Relaxed structures from a DFT study of the gas-phase ligand exchange TiH2I2 + AlH3 → TiH3I + AlH2I

They can include metastable forms and fragments. Learned potentials proposed many of the starting structures.

A free molecule (2 H, 2 I and 1 Ti atoms, singlet), relaxed in ωB97X-D3(BJ):
5
pbc="F F F"
Ti -0.047 -0.08 0.015
H -1.383 -0.287 0.992
H 0.305 -1.567 -0.653
I -0.741 1.416 -1.865
I 1.866 0.518 1.51

A free molecule (3 H, 1 I and 1 Ti atoms, singlet), relaxed in ωB97X-D3(BJ):
5
pbc="F F F"
Ti -0.145 0.061 -0.023
H -1.305 -1.144 0.145
H -0.251 0.715 -1.568
H -0.442 1.27 1.106
I 2.143 -0.902 0.34

The reactants' complex (1 Al, 5 H, 2 I and 1 Ti atoms, singlet), relaxed in ωB97X-D3(BJ):
9
pbc="F F F"
Ti 0.093 -0.705 -0.559
H 1.043 -1.42 0.583
H -0.633 -0.314 1.175
I -1.773 -2.386 -0.816
I 1.659 -0.568 -2.536
Al -0.241 1.27 0.86
H -0.834 0.924 -0.691
H 1.18 0.645 0.269
H -0.495 2.554 1.714
